First-principles data

[LAK on r2SCAN geometries] InP (F-43m) with C on 1.56% of the In sites (3.1×10²⁰ cm⁻³), periodic array of neutral dopants, at the undoped r2SCAN+rVV10 lattice, site symmetry 3m, no spin-orbit coupling (remark: not checked against measurements; another form is close in energy, and other methods may prefer it): calculated mean energy of the minority-spin in-gap impurity band above the valence band maximum = 1.39 eV, calculated minority-spin in-gap impurity band minimum (energy above the VBM) = 1.27 eV, calculated in-gap impurity band (IB) upper edge for minority spin (VBM = 0) = 1.44 eV, occupancy of the minority-spin in-gap impurity band = 0.0 %, proportion of the impurity-induced minority-spin gap states residing on carbon = 28 %, weight of the minority-spin in-gap impurity band on the neighbors of C = 15 %
[HSE06 on r2SCAN geometries] diamond (Fd-3m) with Ga on 1.56% of the C sites (2.8×10²¹ cm⁻³), periodic array of neutral dopants, at the undoped r2SCAN lattice, no spin-orbit coupling (remark: not checked against measurements; its carriers are neither clearly free nor bound; the valence band edge is ill-defined): calculated mean energy of the minority-spin in-gap impurity band above the valence band maximum = 0.48 eV, calculated minority-spin in-gap impurity band minimum (energy above the VBM) = 0.23 eV, calculated in-gap impurity band (IB) upper edge for minority spin (VBM = 0) = 0.91 eV, occupancy of the minority-spin in-gap impurity band = 57 %, proportion of the impurity-induced minority-spin gap states residing on gallium = 22 %, weight of the minority-spin in-gap impurity band on the neighbors of Ga = 31 %